When UReC2 (space group Pnma) is calculated with r²SCAN, the states at the Fermi level per eV per atom of its element (U 6d) is 0.11, the states at the Fermi level per eV per atom of its element (U 5f) is 1.27, the states at the Fermi level per eV per atom of its element (Re 5d) is 0.39 and the states at the Fermi level per eV per atom of its element (C 2p) is 0.066.